Calculated properties

PET-MAD-S 1.6 (machine-learned potential) gives IrCuAl2 [P4/mmm] (at 4 GPa) a wavenumber of the lowest-lying optical phonon at the Brillouin zone centre (negative if imaginary) of 126.0 cm^-1.

PET-MAD-S 1.6 (machine-learned potential) gives PtSi [P213] a wavenumber of the lowest-lying optical phonon at the Brillouin zone centre (negative if imaginary) of 48.99 cm^-1.

PET-OMat-S (machine-learned potential) predicts that GaGeSbTe4 [I-4m2] has a wavenumber of the lowest-lying optical phonon at the Brillouin zone centre (negative if imaginary) of -77.16 cm^-1.

GFN1-xTB (tight binding) predicts that In3Ga2BN6 [Amm2] has a wavenumber of the lowest-lying optical phonon at the Brillouin zone centre (negative if imaginary) of -490.1 cm^-1.

SevenNet-l3i5 (machine-learned potential) predicts that Zn2Hg3CdSe6 [P3m1] has a wavenumber of the lowest-lying optical phonon at the Brillouin zone centre (negative if imaginary) of 17.43 cm^-1.

MACE-MPA-0 (machine-learned potential) predicts that Cu3MgO4 [Amm2] has a wavenumber of the lowest-lying optical phonon at the Brillouin zone centre (negative if imaginary) of 46.05 cm^-1.

DFT (LDA) gives SiGe [P3m1] a wavenumber of the lowest-lying optical phonon at the Brillouin zone centre (negative if imaginary) of 59.77 cm^-1.

DFT-PBE gives AlSc2N3 [I4/mmm] (+2% [110] uniaxial strain) a wavenumber of the lowest-lying optical phonon at the Brillouin zone centre (negative if imaginary) of -142.4 cm^-1.

PET-OMat-S (machine-learned potential) gives GaIn2AsSb2 [Imm2] ((010)-plane biaxial strain: +1.2%) a wavenumber of the lowest-lying optical phonon at the Brillouin zone centre (negative if imaginary) of 43.08 cm^-1.

vdW-DF-cx gives zinc silicon nitride [P3m1] a wavenumber of the lowest-lying optical phonon at the Brillouin zone centre (negative if imaginary) of 160.4 cm^-1.

SevenNet-l3i5 (machine-learned potential) predicts that NbHfSr2O6 [I4/m] has a wavenumber of the lowest-lying optical phonon at the Brillouin zone centre (negative if imaginary) of -59.24 cm^-1.

DFT-PBE predicts that Ge3Si [P-6m2] (-2% uniaxial strain along [0001]) has a wavenumber of the lowest-lying optical phonon at the Brillouin zone centre (negative if imaginary) of 47.66 cm^-1.

DFT-PBEsol gives In3GaP4 [P-43m] (-3.6% uniaxial strain along [110], other dimensions held) a wavenumber of the lowest-lying optical phonon at the Brillouin zone centre (negative if imaginary) of 60.10 cm^-1.

PET-OMat-S (machine-learned potential) gives InGaAlSb3 [Imm2] a wavenumber of the lowest-lying optical phonon at the Brillouin zone centre (negative if imaginary) of 42.91 cm^-1.

When RbO3Cl (R3m) is measured, the refractive index is 1.484 (at 589 nm, along c). DFT-PBEsol predicts that RbO3Cl [P21/m] has a wavenumber of the lowest-lying optical phonon at the Brillouin zone centre (negative if imaginary) of 39.69 cm^-1, a mean electronic dielectric constant ε∞ of 2.284 and a zero-frequency electronic refractive index (directional average) of 1.511.

PET-OMat-S (machine-learned potential) gives CoPdNi2 [I-4m2] a wavenumber of the lowest-lying optical phonon at the Brillouin zone centre (negative if imaginary) of 155.9 cm^-1.

GFN1-xTB (tight binding) predicts that Co3IrSi4 [R3] ((0001)-plane biaxial strain: -3%) has a wavenumber of the lowest-lying optical phonon at the Brillouin zone centre (negative if imaginary) of 119.1 cm^-1.

MACE-MPA-0+D3(BJ) (machine-learned potential) predicts that Al4NPAs2 [I-4] has a wavenumber of the lowest-lying optical phonon at the Brillouin zone centre (negative if imaginary) of 112.5 cm^-1.

MACE-MPA-0+D3(BJ) (machine-learned potential) gives GeHfO4 [Cmmm] a wavenumber of the lowest-lying optical phonon at the Brillouin zone centre (negative if imaginary) of 121.2 cm^-1.

MACE-MPA-0 (machine-learned potential) predicts that Si6Ge5Sn [P3m1] has a wavenumber of the lowest-lying optical phonon at the Brillouin zone centre (negative if imaginary) of 43.01 cm^-1.

PET-MAD-S 1.6 (machine-learned potential) gives In2ScBN4 [P3m1] a wavenumber of the lowest-lying optical phonon at the Brillouin zone centre (negative if imaginary) of -314.7 cm^-1.

DFT-PBEsol gives MgCd3S3Se [R3m] a wavenumber of the lowest-lying optical phonon at the Brillouin zone centre (negative if imaginary) of 48.07 cm^-1, a mean electronic dielectric constant ε∞ of 5.989 and a zero-frequency electronic refractive index (directional average) of 2.447.

PET-MAD-S 1.6 (machine-learned potential) predicts that SrHgN [P42/mmc] has a wavenumber of the lowest-lying optical phonon at the Brillouin zone centre (negative if imaginary) of 53.23 cm^-1.

DFT-PBEsol predicts that TlIr2Ge2 [P-3m1] has a wavenumber of the lowest-lying optical phonon at the Brillouin zone centre (negative if imaginary) of 18.33 cm^-1.